With MACE-MPA-0 (machine-learned potential), we obtain for the (001) surface of MoRuNi [C2/m] (12.0 Å film) a γ_surf of 2.92 J/m2.
With PBE+D3, we obtain for the neutral magnesium vacancy in rutile magnesium fluoride [P42/mnm] (24-atom cell) (remark: doubtful: the moment doesn't fit the electron count, so bands are partly filled on this k-mesh) a total magnetic moment per cell of 1.04 μ_B and a highest spin magnetic moment among all atomic sites of 0.169 μ_B.
With DFT (PBEsol), we obtain for a neutral hydrogen interstitial in tetragonal SnS2 (tin disulfide) [I-42d] (30-atom cell, Sn-rich) (remark: doubtful: it includes the strain energy of another functional's geometry) a formation energy of 0.74 eV.
Calculations on CoFe [R-3m] with DFT (PBE) yield an a-axis lattice constant of 2.538 Å, a unit-cell edge length c of 12.26 Å, a crystallographic density D_x of 8.364 g/cm³, an average distance from each atom to its closest neighbor of 2.514 Å and a shortest interatomic contact of 2.514 Å. When CoFe (wairauite, Pm-3m) is measured, the density is 8.2 g/cm³.